Compound & Symmetry & System & Theory & Remark & Result \\
\hline
IGZO (InGaZnO₄) & #10 & tungsten-on-indium substitution adjacent to a gallium-site vacancy (W_In–V_Ga), Ga and Zn ordered in rows, charge +1, spin 1/2, on the In site with 6 O at a mean 2.19 Å, about C1 symmetry, nucleus: In with 6 O at 2.14 to 2.21 Å, 4.85 Å from the atom with the most spin & HSE06 hybrid DFT & not fully relaxed & quadrupolar coupling constant C_Q of ¹¹⁵In 207 MHz; nuclear quadrupole coupling asymmetry η 0.28; net unpaired spin inside the atomic Voronoi polyhedron 0.000 electrons \\
bixbyite indium oxide & - & nitrogen in an interstitial position (Nᵢ), charge 0, spin 1/2, about C1 symmetry, nucleus: In with 5 O at 2.11 to 2.21 Å and 1 N at 2.40 Å, 2.4 Å from the atom with the most spin & PBEsol on HSE06 geometries & the sign means little, as η is near 1 & quadrupolar coupling constant C_Q of ¹¹⁵In 99.5 MHz \\